Q: What does transition-state theory on r2SCAN+rVV10 give for the reaction O-H* + MoCl5 → O-MoCl4* + HCl at a full inhibitor layer of CF3COOH (bound by CF3COOH + OH* → C2O2F3* + H2O; 3.4 per nm²) on amorphous SiO2 with 4.1 OH per nm² (1.45 nm² cell, gas at 10 Pa) (remark: not checked against measurements; a higher saddle may lie on the way; one patch of a glass that a learned potential made; the slab has a lower form; with estimated vibrations)?
A: The log10(A / s⁻¹) for the reaction from the adsorbed state at 400 °C is 13.2 and the log10 of the rate constant from the adsorbed state in s⁻¹ at 400 °C is -5.0.

Q: What does ωB97M-V//ωB97X-D3(BJ) give for the gas-phase dissociative electron attachment e⁻ + GaHEt2 → GaHEt + C2H5⁻ (remark: not checked against measurements)?
A: The thermodynamic energy threshold E_thr at 0 K is 3.22 eV.

Q: What does HSE06 on r2SCAN geometries give for F-43m InP containing 7.3×10²⁰ cm⁻³ of Be_In defects (3.7% of In sites) (periodically repeated neutral impurity, at the pure host's r2SCAN+rVV10 lattice constants, SOC not included) (remark: not checked against measurements)?
A: The Fermi level position below the valence band maximum of the undoped host at the same hole concentration with a jellium background is 0.211 eV.

Q: What does r2SCAN+rVV10 give for the reaction Si-N + NH3 → Si-NH2 + H-N of one molecule with one Si-N bond in Si₄₄N₆₂H₂₆ supercell representing amorphous SiN:H with 20 at% H (bond selected as typical, Si–N distance 1.72 Å, first shell of 4 N for the attacked Si and 3 Si for the leaving N, Si–N–Si angles involving the bond 123°, 147°) (remark: this method missed its lab check on reaction energies; the glass is a bond-switching model; other bonds change too; the attacked bond doesn't fully break)?
A: The Gibbs free energy of reaction at 25 °C with each gas at 1 bar is 3.58 eV, the Gibbs free energy of reaction at 400 °C with each gas at 1 bar is 4.27 eV and the Gibbs free energy of reaction at 900 °C with each gas at 1 bar is 5.16 eV.

Q: What does PBEsol on r2SCAN geometries give for the Ru(Ti) defect in titanium carbide (Fm3̄m) (Δμ_i ≤ 0 and vacancy E_f ≥ 0 as the only bounds on the rich limits, no limits from other compounds) (remark: not checked against measurements)?
A: The Ru impurity formation energy in the Ti-rich limit, referenced to bulk Ru is 1.95 eV and the Ru impurity formation energy in the C-rich limit, referenced to bulk Ru is 1.28 eV.

Task: estimate the transition-state theory on HSE06-D3(BJ)//r2SCAN+rVV10 result for the ligand transfer F* + BCl3 → Cl* + BFCl2, which hands Cl to a top Zr atom (originally bonded to 6 F; already with 2 Cl in place of as many F) on β-ZrF₄ (100) surface (1.54 nm² surface cell) (remark: r2SCAN+rVV10 missed its lab check on barriers).
Answer: log10 of the rate per vacant site in s⁻¹ for barrier crossing from the gas phase, 1 Torr and 150 °C -4.7, log10 of the rate per vacant site in s⁻¹ for barrier crossing from the gas phase, 1 Torr and 250 °C -3.5, log10 of the rate per vacant site in s⁻¹ for barrier crossing from the gas phase, 1 Torr and 350 °C -2.8, log10 of the kinetic constant in s⁻¹ for the adsorbed molecule passing over the barrier at 150 °C 1.1, log10 of the kinetic constant in s⁻¹ for the adsorbed molecule passing over the barrier at 250 °C 3.2 and log10 of the kinetic constant in s⁻¹ for the adsorbed molecule passing over the barrier at 350 °C 4.6

Task: estimate the LAK on r2SCAN geometries result for an O atom (neighbours Ga at 1.80 Å (which has 3 O), Ga at 1.91 Å (5 O), Zn at 1.95 Å (5 O); 2.93 Å from the defect) at an O vacancy holding one H (charge 0; as H on metal; the missing O was bonded to 3 Ga; nearest metals Ga at 1.9 Å, Ga at 1.9 Å, Ga at 2.0 Å, Ga at 3.6 Å and Zn at 3.7 Å) in gallium zinc oxide (amorphous, 5 Ga per 1 Zn) (remark: a learned potential made the glass; this form is never the stable one in HSE06).
Answer: integrated s spin density within the atom's PAW sphere 0.006 electrons and p-projected spin density integrated over the atomic PAW sphere 0.053 electrons

Task: estimate the ωB97X-D3(BJ) result for the gas-phase oxidative addition Ru(dmbd)(CO)2 + H2 → RuH2(dmbd)(CO)2 (dmbd: 2,3-dimethylbutadiene) (remark: a species has a lower, rearranged form; the path may end in a higher isomer of the product).
Answer: product-state d_H–H of the scissile bond after cleavage 3.20 Å, product Mayer bond order (MBO) for the broken H–H bond 0.00, Ru-H distance (shorter new bond in the product) 1.63 Å, Ru-H Mayer bond order (shorter new bond in the product) 0.75, Ru-H distance (longer new bond in the product) 1.65 Å and Ru-H Mayer bond order (longer new bond in the product) 0.76

Task: estimate the optB88-vdW//rev-vdW-DF2 result for the reaction Ru(dmbd)(CO)3* → Ru(CH3C(CH)C(CH2)CH3)(CO)3* + H* on Ru(0001) precovered with 0.6 dmbd per nm² (1.59 nm² cell, dmbd: 2,3-dimethylbutadiene) (remark: the same calculation in rev-vdW-DF2 missed its lab check on clean surfaces' barriers; DFT didn't follow the whole path).
Answer: saddle-point energy with respect to the gaseous reactant -3.51 eV and ΔΔE_TS (covered − clean, each vs. gas phase) -0.29 eV

Q: What does r2SCAN with spin–orbit coupling + Boltzmann transport with a constant mean free path give for LaPdCd (P-62m) (r2SCAN structure) (remark: the same calculation in r2SCAN missed its lab check)?
A: The low-field ordinary Hall constant at 295 K for a field applied along the a direction (positive if hole-like) is -1.26 ×10⁻¹⁰ m³/C, the low-field ordinary R_H (295 K, H ∥ c) is -0.002 ×10⁻¹⁰ m³/C and the directionally averaged low-field Hall coefficient R_0 at T = 295 K is -0.839 ×10⁻¹⁰ m³/C.

Task: estimate the r2SCAN + dilute-defect thermodynamics with r2SCAN vibrations result for Sc on Al's site paired with interstitial Al in ScAl (Pm-3m) (lowest such form found) (remark: not checked against measurements).
Answer: base-10 logarithm of the equilibrium number of defects per lattice site at 400 °C in the stoichiometric compound -24.9, log10 c_eq (per lattice site) at 400 °C, Al-rich by 0.2 at.% -26.8 and log10 c_eq (per lattice site) at 400 °C, Sc-rich by 0.2 at.% -23.2

Q: What does r2SCAN+rVV10 give for the etch step (*F)3(*O)2(*OH)ZrF → the surface without it + ZrF4(g) (ZrF4 leaving; once the site has reacted with 4 HF) on uncovered monoclinic ZrO₂ (1̄11) (1.33 nm² surface cell) (remark: not checked against measurements; other bonds change too)?
A: The ΔE of reaction to fully separated products, at the best site located is 3.70 eV.

Task: estimate the optB88-vdW on rev-vdW-DF2 geometries result for an ordered monolayer of the thiol C12H23F3S (R-SH → RS* + ½ H2, R = 12,12,12-trifluorododecyl) on bare W(110) (4.72 molecules per nm², 1 per cell) (remark: not checked against measurements).
Answer: SAM formation energy per molecule vs the unfunctionalized surface and gas-phase precursor (negative if exothermic) -3.71 eV

Task: estimate the harmonic transition-state theory on r2SCAN+rVV10//rev-vdW-DF2 result for the reaction CH3CHC(O)CHCHCHCH* → CH2CHC(O)CHCHCHCH* + H* on Ni(111) (remark: the same calculation in rev-vdW-DF2 missed its lab check on barriers; close to its periodic image, so may depend on the cell's size).
Answer: log₁₀ of the forward rate constant k_f (s⁻¹) at 200 °C 8.3, log₁₀ of the forward rate constant k_f (s⁻¹) at 300 °C 9.0, log₁₀ of the forward rate constant k_f (s⁻¹) at 400 °C 9.6 and log10 of the reverse rate constant in s⁻¹ at 300 °C, per site at unit coverages 6.2

Q: What does harmonic transition-state theory on optB88-vdW//rev-vdW-DF2 give for the reaction Ti(N(CH3)2)2* + H* → Ti(N(CH3)2)* + HN(CH3)2* on Al-terminated γ-TiAl(110) (remark: the same calculation in rev-vdW-DF2 missed its lab check on barriers; the saddle is only one stage's, and another may be higher; DFT didn't follow the whole path)?
A: The log10 k_fwd (s⁻¹ per site, unit coverages) at 200 °C is -4.5, the log10 k_fwd (s⁻¹ per site, unit coverages) at 300 °C is -1.2, the log10 k_fwd (s⁻¹ per site, unit coverages) at 400 °C is 1.1 and the log10 of the reverse rate constant in s⁻¹ at 300 °C, per site at unit coverages is 10.0.

Task: estimate the PBEsol on r2SCAN geometries result for dissolved Co in HfN (Fm-3m) (rich limits set by the pure elements or spontaneous vacancies, ignoring other compounds) (remark: not checked against measurements).
Answer: Hf-rich equilibrium activation enthalpy of interstitial diffusion, with its most stable site as the zero of energy 4.83 eV and N-rich equilibrium activation enthalpy of interstitial diffusion, with its most stable site as the zero of energy 5.14 eV

Task: estimate the r2SCAN-D4//ωB97X-D3(BJ) result for cleavage of the MoO₂(OH)–OH bond in gas-phase MoO₂(OH)₂ (remark: not checked against measurements).
Answer: ΔE_diss(0 K) 4.68 eV

Q: What does one-shot HSE06 on r2SCAN+rVV10 orbitals and geometries give for a free-standing (1̄01) slab of monoclinic (P21/c) HfO₂ with 8 cation layers (2 × (O → 2 F) per face per cell, cell area 35 Å²) (remark: not checked against measurements; the k-mesh can miss a band edge)?
A: The VBM depth below the mean vacuum level of the two faces is 10.04 eV, the electron affinity averaged over both surfaces is 4.14 eV and the calculated VBM–CBM gap (counting any surface states) is 5.9 eV.

Q: What does r²SCAN give for zb-AlN with 2.08% of the cation sites and 2.08% of the N sites left vacant for charge compensation (σ = 0, Al₄₇N₄₇ supercell) (remark: not checked against measurements)?
A: The total energy difference with respect to the wurtzite phase is 63.4 meV per formula unit.

Q: What does rev-vdW-DF2//r2SCAN+rVV10 give for the removal of one surface atom as GaCl3(g) on rearranged form of bare β-Ga2O3(010), after replacing 5.1 O per nm² by 2 Cl each (1.37 nm² cell) (remark: not checked against measurements; a rebuilt layer, which a real surface needn't reach; an upper bound)?
A: The energy required for removal at the least strongly held site found, any ligands being taken from the surface is 1.88 eV.

Task: estimate the transition-state theory on CCSD(T)//PBE0-D3(BJ) result for the gas-phase reaction CoCp2 + H2O → CoCp(OH) + CpH (remark: not checked against measurements; the saddle lies below the separated products; a ground state's spin is unsure; a large T1 diagnostic; the products need a change of spin; the barrier from the reactants' complex may be much higher).
Answer: log10 of the pseudo-first-order rate constant in s⁻¹ at 100 Pa of co-reactant and 200 °C -13.6, log10 of the pseudo-first-order rate constant in s⁻¹ at 100 Pa of co-reactant and 300 °C -10.7 and log10 of the pseudo-first-order rate constant in s⁻¹ at 100 Pa of co-reactant and 400 °C -8.7

Task: estimate the r2SCAN with semicore states result for an O atom (bonded to 1 In, 1 Ga and 1 Zn at 1.88 to 2.06 Å) in amorphous InGaZnO₄ with a low mass density of 4.75 g cm⁻³ (melt-quench model no. 5, without defects) (remark: such values missed their lab check; a learned potential made the glass).
Answer: C_Q(¹⁷O) 4.83 MHz

Q: What does rev-vdW-DF2 on r2SCAN+rVV10 geometries give for isolated Pt atom on free-standing monolayer 1H-MoS₂ containing a tilt grain boundary of misorientation angle 21.8° made of 5- and 7-membered rings with Mo-Mo homoelemental bonds (remark: the same calculation in r2SCAN+rVV10 missed its lab check)?
A: The binding energy at the most stable site, relative to the free atom (positive = bound) is 5.25 eV, the energy at the top of the pass-through barrier, relative to the atom far from the sheet is -3.61 eV, the most favorable site energy, adatom on the perfect sheet as reference is -2.16 eV and the energy relative to an adatom on the pristine sheet at the transition state for passing through is -0.53 eV.

Task: estimate the r2SCAN on HSE06 geometries result for F on C's site next to P on Si's site in 4H-SiC (P63mc) (4H polytype, charge +1, spin 1/2, on the hexagonal site of Si and the quasi-cubic site of C, about C1 symmetry, nucleus: F with 2 Si at 1.77 Å, part of the defect, 2.58 Å from the atom with the most spin) (remark: in a test radical the isotropic part was over 25% off the all-electron value).
Answer: isotropic ¹⁹F hyperfine coupling constant 437 MHz and ¹⁹F dipolar hyperfine coupling T (A∥ = A_iso + 2T) 41.3 MHz

Q: What does r2SCAN+rVV10 give for the reconstructed fluorinated wurtzite ZnO(101̄0) surface bearing F, after replacement of 2.2 O atoms per nm² with 2 F each (1.34 nm² surface cell) (remark: a rebuilt layer, which a real surface needn't reach)?
A: The average Bader partial charge on added F with 3-fold Zn coordination and at least one bonded Zn more than 0.6 Å above it is -0.78 e and the average distance between added F and its bonded Zn neighbors (3 in all, at least one more than 0.6 Å above it) is 2.086 Å.

Task: estimate the r²SCAN result for a Ga atom (bonded to 4 O; 2.77 Å from the defect) at interstitial H (charge +1; as a hydroxyl; nearest metals Ga at 2.5 Å, Zn at 2.6 Å, Zn at 2.6 Å, Zn at 2.7 Å and Zn at 2.7 Å) in amorphous In-Ga-Zn oxide (In:Ga:Zn = 1:3:2) (remark: such values missed their lab check; a learned potential made the glass).
Answer: quadrupole interaction constant C_Q of the ⁷¹Ga nucleus 11.0 MHz and η (EFG) 0.69

Task: estimate the HSE06 result for the Mg(In) defect in bixbyite indium oxide (Ia3̄) (charge 0, spin 1/2, on the In site with 6 O at a mean 2.19 Å, about C2 symmetry, nucleus: In with 6 O at 2.12 to 2.24 Å, 4.99 Å from the atom with the most spin, mean of 2 alike) (remark: a lower, rearranged state exists; the isotropic part lacks core polarization).
Answer: A_iso(¹¹⁵In) -12.8 MHz and b(¹¹⁵In) (A∥ = a + 2b) 0.47 MHz

Task: estimate the rev-vdW-DF2 result for the reaction Al(CH3)2ClI* + TiI3* → Ti(CH3)I3* + Al(CH3)ClI* on Al-terminated Al3Ti(110) (remark: this method puts whole depositions too far uphill).
Answer: reaction energy for separately adsorbed reactants and products -0.42 eV

Q: What does r2SCAN+rVV10 give for polar orthorhombic (Pca21) HfO2 with Cd on 6.25% of the cation sites and compensating vacancies on 3.12% of the O sites (stress-free, one quasi-random Hf30Cd2O62 cell, uniform polarization reversal with the polar and spacer layers swapping roles) (remark: this method missed its lab check; real films switch at far lower fields)?
A: The ideal coercive field from the steepest point of the switching energy profile, forward is 14.0 MV/cm and the ideal coercive field from the steepest point of the switching energy profile, backward is 8.9 MV/cm.

Task: estimate the r2SCAN-D4//ωB97X-D3(BJ) result for the gas-phase dissociation AlMe3(thf) → AlMe3 + THF (thf: tetrahydrofuran) (remark: not checked against measurements).
Answer: ΔE_diss(0 K) 0.97 eV

Q: What does HSE06 on r2SCAN geometries give for an In atom (neighbours O at 2.08, 2.11, 2.14, 2.17 and 2.20 Å; nearest metal Zn at 3.06 Å; 4.86 Å from the defect) at an O vacancy holding one H (charge 0; as H on metal; the missing O was bonded to 2 In and 2 Zn; nearest metals In at 2.0 Å, Zn at 2.0 Å, In at 2.2 Å, Zn at 2.7 Å and Ga at 3.6 Å) in amorphous InGaZnO_x (In/Ga/Zn molar ratio 5/1/6) (remark: a learned potential made the glass; this form is never the stable one in HSE06)?
A: The integrated s spin density within the atom's PAW sphere is 0.001 electrons, the p-projected spin density integrated over the atomic PAW sphere is 0.001 electrons and the d component of the site-projected spin magnetisation (PAW sphere) is 0.000 electrons.

Q: What does PBEsol give for B2 MgY (Pm3̄m) (at the r2SCAN equilibrium geometry)?
A: The G/A (ballistic) across (001) is 0.634 ×10¹⁵ S/m², the G/A (ballistic) across (110) is 0.640 ×10¹⁵ S/m² and the G/A (ballistic) across (111) is 0.605 ×10¹⁵ S/m².